Computed values

tetragonal Cr$_3$Ni$_{12}$Zn (001) surface (space group P4/mmm)
functional: DFT-r2SCAN
surface energy: 2.23 J/m²

cubic ScW$_2$ (110) surface (space group Fd$\bar{3}$m)
functional: DFT-r2SCAN
surface energy: 2.61 J/m²